First-principles data

With LDA, we obtain for Sc₃CuAg₂Se₆ [#162] (remark: doubtful: it includes the strain energy of another functional's geometry) an alloy formation enthalpy from the P-3m1 parent compounds ScCuSe₂ and ScAgSe₂ of 17.33 meV atom⁻¹.